Computed values

model 2 of the a-SiO<sub>2</sub>/a-InGaZnO<sub>4</sub> interface with a nearby O vacancy and added Cl, 1.7 Å into the amorphous SiO2 from interface 1
functional: HISS
remark: one site in one model; includes a wider rearrangement of the stack; a nearby site is lower; a lower state of another sort isn't counted; not checked against measurements
passivation reaction energy at the midgap Fermi level of amorphous InGaZnO<sub>4</sub>, chemical potential set by Cl<sub>2</sub> molecules (negative if exothermic): -2.21 eV
passivation energy relative to HCl less 1/2 H<sub>2</sub>, E<sub>F</sub> at midgap of amorphous InGaZnO<sub>4</sub> (negative if exothermic): -1.19 eV

V_O with added Cl near the a-HfO<sub>2</sub>/a-In<sub>2</sub>O<sub>3</sub> interface, 2.0 Å into the amorphous HfO2 from interface 1
functional: DFT-r2SCAN
remark: one site in one model; a lower structure may be missing; includes a wider rearrangement of the stack; not checked against measurements
passivation reaction energy at the midgap Fermi level of amorphous In<sub>2</sub>O<sub>3</sub>, chemical potential set by Cl<sub>2</sub> molecules (negative if exothermic): 0.03 eV
passivation energy relative to HCl less 1/2 H<sub>2</sub>, E<sub>F</sub> at midgap of amorphous In<sub>2</sub>O<sub>3</sub> (negative if exothermic): 1.00 eV

Si4O5N2 on Si(001), Si dangling bond (backed by three Si, a centre of the Pb family) with added Cl near the interface, 0.9 Å into the Si from interface 1
functional: HISS
remark: one site in one model; the site was built around H, so may be tight; a lower structure may be missing; not checked against measurements
ΔE<sub>rxn</sub> for passivation (ref. molecular Cl<sub>2</sub>, E<sub>F</sub> at Si midgap, neg. = exothermic): -0.98 eV
HCl passivation energy E<sub>pass</sub> with 1/2 H<sub>2</sub> evolved (E<sub>F</sub> = E<sub>v</sub> + E<sub>g</sub>/2 of Si, exothermic if negative): 0.04 eV

a C dangling bond (backed by three Si) with added Cl near the interface of SiO2 on the polar faces of 4H-SiC, 1.0 Å into the 4H-SiC from interface 2, the C face, (000-1), of 4H-SiC against SiO2
functional: HISS
remark: one site in one model; the site was built around H, so may be tight; a lower structure may be missing; not checked against measurements
reaction energy of defect passivation against molecular Cl<sub>2</sub>, with the Fermi level half the band gap above the 4H-SiC valence band edge (positive if endothermic, negative if exothermic): -0.48 eV
passivation reaction energy (negative if exothermic) from HCl, releasing 1/2 H2 (Fermi level at mid-gap of 4H-SiC): 0.54 eV

normal Si-Si bond with added chlorine near the Si(001)/SiO<sub>2</sub> interface in model 2, 1.9 Å into the Si from interface 1
functional: DFT-r2SCAN
remark: one site in one model; the passivant doesn't stay bonded at the defect; not checked against measurements
ΔE<sub>rxn</sub> for passivation (ref. molecular Cl<sub>2</sub>, E<sub>F</sub> at Si midgap, neg. = exothermic): -0.59 eV
HCl passivation energy E<sub>pass</sub> with 1/2 H<sub>2</sub> evolved (E<sub>F</sub> = E<sub>v</sub> + E<sub>g</sub>/2 of Si, exothermic if negative): 0.38 eV

an O vacancy with added Cl near the interface of amorphous Al2O3 on amorphous InGaZnO4, 5.1 Å into the amorphous Al2O3 from interface 1
functional: DFT-r2SCAN
remark: one site in one model; a nearby site is lower; a lower state of another sort isn't counted; a lower structure may be missing; not checked against measurements
passivation reaction energy at the midgap Fermi level of amorphous InGaZnO<sub>4</sub>, chemical potential set by Cl<sub>2</sub> molecules (negative if exothermic): -0.90 eV
passivation energy relative to HCl less 1/2 H<sub>2</sub>, E<sub>F</sub> at midgap of amorphous InGaZnO<sub>4</sub> (negative if exothermic): 0.07 eV

Si dangling bond (backed by two O and one Si) with added Cl near the interface of SiO2 on Si0.75Ge0.25(110) strained to Si, 1.4 Å into the amorphous SiO2 from interface 1
functional: HISS
remark: one site in one model; the site was built around H, so may be tight; a lower structure may be missing; not checked against measurements
final-minus-initial energy of the passivation reaction, exchanging atoms with molecular Cl<sub>2</sub>, at E<sub>F</sub> = E<sub>v</sub> + E<sub>g</sub>/2 of Si<sub>0.75</sub>Ge<sub>0.25</sub>: -2.92 eV
passivation reaction energy (negative if exothermic) from HCl, releasing 1/2 H2 (Fermi level at mid-gap of Si0.75Ge0.25): -1.90 eV